Calculated properties

DFT (r2SCAN) gives an O atom (bonded to 3 Ga; 2.68 Å from the defect) (the lower in shift of 2 such) at an O vacancy with one H 2.5 Å away (charge -1; as H on metal; the missing O was bonded to 3 Ga; the metals nearest to the vacant site are Ga at 1.1 Å, Ga at 1.6 Å, Ga at 2.5 Å, Ga at 3.1 Å and Ga at 3.4 Å) in glassy Ga2O3 (remark: not checked against measurements; a learned potential made the glass; metals trap two of the electrons; without the cell's charged background, about 0.2 eV higher per unit of positive charge; with the core hole its sign may differ) an O 1s BE shift (initial state only) vs. mean O BE of the defect-free film of -0.36 eV and an O 1s BE shift (initial state only, same atom, defective minus pristine) of -0.57 eV. hybrid DFT (HSE06) predicts that an added C atom (bonded to 1 O at 1.18 Å and 1 C at 1.46 Å with an angle of 132°; 1.1 Å into the amorphous SiO2 from the interface) at interstitial C (charge -1; spin moment 1 μB; 1.1 Å into the amorphous SiO2 from the interface) in a stack of SiO2/4H-SiC(1-100) stack (remark: one small model of the interface; includes a wider rearrangement of the stack; atoms move off their sites) has a carbon partial atomic charge (IAO scheme, ground state) of 0.27 e. DD-RSH-CAM gives Sb on P's site in InAl3P4 (P-43m) (an ordered alloy) a max. stable charge state q of 1 e and a lower limit of the stable charge states of 0.00 e. DFT-PBEsol gives the band of the antisymmetric Mo-O stretch of O bonded to Hf and Mo (the higher in wavenumber of 2 such; 2 modes per cell) at the reacting site after the step O-H* + O-MoO2Cl* → (O)2MoO2* + HCl (earlier: MoO2Cl2 binds at O-H and loses Cl as HCl) on OH-covered monoclinic HfO2(-111) (2.3 terminal OH nm⁻², 2.3 bridging OH nm⁻²) (1.3 nm² supercell) (remark: such values missed their lab check in r2SCAN+rVV10; other bonds also changed, which the equation doesn't show; the product may have lower forms) an ω_harm (intensity-weighted mean) of 775 cm⁻¹. r²SCAN+rVV10 gives antipolar orthorhombic (Pbca) ZrO2 with N on 1.56% of the anion sites and F on 1.56% of the anion sites (unstrained Zr32O62NF supercell) (remark: not checked against measurements) an energy referenced to the polar Pca21 structure of -12.2 meV per formula unit. DFT (r2SCAN) predicts that a Ga atom (bonded to 4 O; 3.08 Å from the defect) at interstitial H (charge +1; as a hydroxyl; nearest metals Zn at 2.3 Å, Ga at 2.6 Å, In at 2.6 Å, In at 2.7 Å and Ga at 2.9 Å) in a-InGaZnO (In:Ga:Zn = 2:3:1) (remark: such values missed their lab check; a learned potential made the glass) has a C_Q (e²qQ/h) of ⁷¹Ga of 17.0 MHz and a η_Q of 0.65. r²SCAN+rVV10 gives the band of the rock of CH3 bonded to N (the 2nd highest in wavenumber of 3 such; 3 modes per cell) at the reacting site after the step Ge-O-H* + Hf(NMe2)4 → Ge-O-Hf(NMe2)3* + HNMe2 (earlier: GeCl4 binds at O-H and loses Cl as HCl, then H2O replaces the grafted group's Cl with OH, releasing HCl (three times)) on (101)-oriented alpha-cristobalite SiO2 with 4.9 Q3 Si-OH surface sites per nm² (1.6 nm² supercell) (remark: such values missed their lab check in r2SCAN+rVV10; the product may have lower forms) an ω_harm (intensity-weighted mean) of 1152 cm⁻¹ and a harmonic wavenumber ν̃ of the deuterated analogue (D instead of H) of 926 cm⁻¹. LAK ΔSCF on r²SCAN geometries gives a Ga atom (neighbours O at 1.88, 1.88, 1.92 and 2.05 Å; H at 1.68 Å; nearest metal Zn at 3.12 Å; 1.68 Å from the defect) at an O vacancy with one H 2.3 Å away (charge -1; as H on metal; the missing O was bonded to 2 In and 2 Zn; the metals nearest to the vacant site are Zn at 1.6 Å, In at 1.8 Å, Zn at 1.9 Å, In at 2.3 Å and Ga at 3.4 Å) in InGaZnO4 quenched into the amorphous state at 270 K ps⁻¹ (remark: not checked against measurements; a learned potential made the glass; it may ionize in a larger cell; metals trap two of the electrons, and in HSE06 such forms are almost never as stable as charge +1; without the cell's charged background, about 0.2 eV higher per unit of positive charge) a Ga 2p binding energy relative to the average for gallium in the defect-free film of -0.37 eV. ωB97M-V/SMD//B3LYP-D4 predicts that the aqueous cleavage of the In-O bond of InCl2(H2O)-OIn(OH)2(H2O) (a cluster model of In2O3) by HF with H3O⁺ (3 further explicit waters, etchant at 1 mol/L, its parts already together, a path on which the metal first binds the new group) (remark: this method missed its lab check; the metal has fewer neighbors than in many solids, so may react far more easily than its film; the metal may hold too few waters; ωB97M-V's barriers on metals are below measured ones; forms with a further bridge, which can be much lower, were left out) has a gas-phase electronic term ΔE‡_gas of the Gibbs energy of activation at 25 °C of 33.2 kJ/mol, an implicit-solvent correction to the activation free energy at 25 °C of 12.2 kJ/mol, a zero-point vibrational energy (ZPVE) contribution to the Gibbs energy of activation at 25 °C of -3.1 kJ/mol, a thermal enthalpy correction to ΔG‡ (excluding ZPE) at 25 °C of -3.7 kJ/mol and a −TΔ‡S (25 °C) of 7.4 kJ/mol. detailed balance with unit sticking on optB88-vdW//rev-vdW-DF2 gives NH3 adsorbed on Al/Cu-terminated θ-CuAl2(101) (remark: the same calculation in rev-vdW-DF2 missed its lab check on binding energies) a log10 k_des (s⁻¹) at 200 °C of 7.5, a log10 k_des (s⁻¹) at 300 °C of 8.8 and a log10 k_des (s⁻¹) at 400 °C of 9.8. r²SCAN with half a core hole predicts that an O atom (of a hydroxyl; neighbours Zn at 1.97 Å (which has 5 O), Zn at 2.05 Å (5 O), Zn at 2.09 Å (5 O); H at 0.969 Å; 0.97 Å from the defect) at interstitial H (charge +1; as a hydroxyl; nearest metals Zn at 2.4 Å, Zn at 2.5 Å, Zn at 2.5 Å, Zn at 2.6 Å and Zn at 2.6 Å) in amorphous ternary oxide containing indium and zinc in a mole ratio of 1 to 5 (spectral broadening 1 eV, measured ZnO peak used as the energy calibration standard) (remark: such values missed their lab check; a learned potential made the glass; includes a lasting rearrangement of the glass) has a X-ray absorption onset E_onset at the O K edge (0.25 Mb criterion) of 533.90 eV, a center of gravity of the O K-edge absorption from 528 to 548 eV of 540.33 eV, an energy position of peak 1 of 2 in the O K-edge X-ray absorption near-edge structure of 539.1 eV and a photon energy of O K-edge absorption peak 2 of 2 of 543.5 eV. PBEsol on r²SCAN geometries predicts that Re substituting for W in amorphous Ni55W45 (mean across local environments, one per site) (remark: not checked against measurements; a learned potential made the glass; only 1 site gave a value) has a substitutional defect formation energy (bulk Re and bulk W reservoirs) of -0.02 eV. binary-encounter-Bethe (BEB) theory on G0W0 levels//ωB97X-D3(BJ) gives gaseous [GaI3]2 (name: gallium triiodide dimer) (remark: not checked against measurements) an electron energy E_max at peak ionization cross section of 56 eV. r²SCAN with semicore states predicts that an O atom (bonded to 1 In, 1 Ga and 1 Zn at 1.80 to 2.20 Å) in a-InGaZnO (In:Ga:Zn = 1:4:1) (defect-free quenched configuration #6) (remark: such values missed their lab check; a learned potential made the glass) has a ¹⁷O C_Q of -3.94 MHz. hybrid DFT (HSE06) gives antisite P on the In sublattice in zinc-blende InP (spin-1/2 defect with charge +1 in a roughly C_3v configuration) (remark: its structure isn't quite that of the measured centre) a net unpaired spin on all indium atoms combined of 0.14 electrons and a net unpaired spin on all phosphorus atoms combined of 0.86 electrons. ωB97M-V/SMD//B3LYP-D4 predicts that the second intermediate in the aqueous cleavage of the Si-Si bond of SiF3-SiH2CH3 (a cluster model of carbon-doped silicon) by HF2⁻ (3 further explicit waters, etchant at 1 mol/L, associative path; at this point: adduct) has a Wiberg bond index of the Si–Si bond to the leaving group of 0.82, an IAO net charge q(Si) of the central atom of 1.68 e and an IAO charge on the leaving Si of 0.45 e. HISS predicts that a regular As-As bond with added 2 H near the interface of Al2O3 on As-terminated GaAs(001) (1.0 Å into the GaAs from its upper (001) interface with Al2O3, arsenic-terminated (interface 1)) (remark: one site in one model; not checked against measurements) has an energy change upon passivation, with atoms supplied by or released as H2 molecules and the Fermi energy at the center of the GaAs bandgap (negative when exothermic) of 0.03 eV. HSE06 on r²SCAN geometries gives a Zn atom (bonded to 4 O; 3.37 Å from the defect) at an O vacancy (charge 0; the missing O was bonded to 1 Ga and 2 Zn; nearest metals Zn at 1.3 Å, Ga at 1.6 Å, Ga at 2.8 Å, Zn at 2.9 Å and Zn at 3.4 Å) in a-InGaZnO (In:Ga:Zn = 1:3:6) (remark: such values missed their lab check; a learned potential made the glass) a C_Q(⁶⁷Zn) of 18.3 MHz. DFT (r2SCAN) gives Hf on Y's site next to interstitial O in cubic Y2O3 (Ia-3) (charge +1, on the Y site with 6 O at 2.25 to 2.33 Å) an O Bader charge (one atom, 4.1 Å from the defect center) of -1.47 e and an Y Bader charge (one atom, 4.5 Å from the defect center) of 2.21 e. r²SCAN+rVV10//rev-vdW-DF2 predicts that the reaction Ru(cod)(CO)3* → Ru(CO)3* + cod* on Ru(0001) precovered with 1.3 cod per nm² (1.59 nm² cell, cod: 1,5-cyclooctadiene) (remark: the same calculation in rev-vdW-DF2 missed its lab check on clean surfaces' barriers; an adsorbed state may be short-lived; only an estimate, as no saddle converged) has an intrinsic activation energy of the surface step, from the adsorbed reactant of 2.94 eV. LAK on r²SCAN geometries gives an O atom (bonded to 2 Ga and 1 Zn; 3.60 Å from the defect) at an O vacancy holding one H (charge +1; as H on metal; the missing O was bonded to 3 Ga; nearest metals Ga at 1.8 Å, Ga at 1.9 Å, Ga at 2.8 Å, Ga at 3.5 Å and Ga at 3.7 Å) in amorphous ternary oxide containing gallium and zinc in a mole ratio of 2 to 1 (remark: such values missed their lab check; a learned potential made the glass; includes a lasting rearrangement of the glass) a ¹⁷O C_Q of 4.43 MHz. r²SCAN+rVV10//rev-vdW-DF2 predicts that the reaction Sc(Me-amd)Cp2* → Sc(CH3NC(CH3)NCH2)Cp2* + H* on Sc/Si-terminated ScSi(010) (axes c < a < b) (Me-amd: N,N'-dimethylacetamidinate) (remark: this method puts whole depositions too far uphill; an adsorbate's ring lies on the surface, and has nearly left its metal) has a reaction energy at infinite separation of the adsorbed species of 0.09 eV. optB88-vdW on rev-vdW-DF2 geometries gives an ordered monolayer of the alcohol C8H18O (R-OH → RO* + H*, R = octyl, H* on a surface anion) on rutile TiO2, clean (110) surface (grafting density 5.23 molecules/nm², 2 per simulation cell) (remark: this kind of calculation missed its lab check; sensitive to the slab's thickness; such changes were mostly too negative; protons moved, so the layer isn't quite the equation's product) a vacuum level shift ΔE_vac on coating, excluding band bending of -2.14 eV. PBEsol ΔSCF on HSE06 geometries gives an O atom (bonded to 1 H at 1.00 Å, 2 Hf at 2.12 to 2.56 Å and 1 Zn at 2.17 Å; bonded to the added H; 1.0 Å into the amorphous HfO2 from the interface) at Al on In's site with added H (charge +1; 0.6 Å into the amorphous In3GaZn2O8 from the interface) in a stack of amorphous HfO2 film on amorphous In3GaZn2O8 (remark: atoms' shifts narrowly missed their lab check; one small model of the interface) an O 1s core-level shift with respect to the mean binding energy in the interior of a-HfO2 without the defect of 1.04 eV, an initial-state component of the O 1s binding-energy shift, referenced to the average peak position inside the pristine a-HfO2 of 0.64 eV and an O 1s CLS, screening part (ref. mean line inside defect-free a-HfO2) of 0.40 eV.